Compound	Case	Functional	Remark	Result
polar orthorhombic (Pca21) Hf0.5Zr0.5O2 with C on 12.5% of the cation sites	stress-free, one quasi-random Hf14Zr14C4O64 cell, single domain, axis 1 the long one and 3 along the polarization as counted from fluorite	HSE06 hybrid DFT	not checked against measurements; functionals disagree widely	piezoelectric modulus e33 -0.40 C/m2
a vacancy of O at the 180° domain wall on (010) in polar orthorhombic (Pca21) HfO2	with the tetragonal pattern kept and the polar layers in register, charge +2, defect at (0.25, 0.75, 0.25) of the non-polar parent's cell, 3-fold O site, one defect per 53 Å² of wall	HSE06 on r2SCAN+rVV10 geometries	not checked against measurements; uncorrected for its images' field, which can attract the wall	energy difference between the two domains (absolute value) 0.019 eV